First-principles data

compound; functional; remark; result
F-43m TiPtSn(110) on F-43m InP(110); r2SCAN+rVV10; -; "W_sep 2.27 J m⁻²; shortest nearest-neighbor distance across the interface 2.58 Å; dipole potential step across the interface 0.47 eV"
TaAs2(20-1) [C2/m] grown on Ga2AsP(100) [P-4m2] [zincblende (110)]; r2SCAN+rVV10; -; "shortest nearest-neighbor distance across the interface 2.33 Å; dipole potential step across the interface 0.97 eV"
ZrNi–diamond(001) interface; DFT-r2SCAN; -; interface energy per unit area 2.18 J m⁻²
AlN(10-10) [P63mc] grown on NiSi(011) [Pnma]; r2SCAN+rVV10; this method missed its lab check; out-of-plane static dielectric constant of the film 7.87